Computed values

transition-state theory on r2SCAN+rVV10 gives Hf(NO3)4 adsorbed on model native oxide of Cu: Cu2O(100), bridging OH coverage 5.6 per nm² (10 Pa gas pressure, 1.43 nm² cell) (remark: not checked against measurements) a log10(θ) at adsorption-desorption equilibrium for the intact molecule, 250 °C, reactions ignored of 0.0.

DD-r2SCAN predicts that a Re-for-Zr substitution in m-ZrO2 (spin state with total moment 1 μB for defect charge +2 and 2 μB for defect charge +1) (remark: the host also self-traps holes; such barriers missed their lab check, and real ones can be far lower) has a Marcus barrier for valence-band hole capture by the +1 charge state of 0.36 eV.